Calculated properties

When aqueous [Ti(C6H5O3)(OH)(H2O)3]²⁺ (distorted octahedral, singlet, ligand bound by 1 carbonyl O and 1 phenolic O; ligand, in any protonation state: maltolate) is calculated with ωB97M-V/SMD//B3LYP-D4 with no outer waters, the q_IAO(Ti) is 1.53 e, the intrinsic atomic orbital charge on the maltolate ligand is -0.09 e, the mean q_IAO per H₂O ligand is 0.25 e, the partial charge on the hydroxide ligand from intrinsic atomic orbital analysis is -0.18 e and the net atomic charge of the most positive H from IAO population analysis is 0.458 e.
When [TiCl(OH)(H₂O)₄]⁺ dissolved in water (octahedral, spin multiplicity 2) is calculated with ωB97M-V/SMD//B3LYP-D4 with no outer waters, the q_IAO(Ti) is 1.31 e, the Cl ligand charge (IAO) is -0.62 e, the partial charge on the hydroxide ligand from intrinsic atomic orbital analysis is -0.39 e, the mean q_IAO per H₂O ligand is 0.17 e, the net atomic charge of the most positive H from IAO population analysis is 0.439 e and the Nα − Nβ on Ti is 0.99.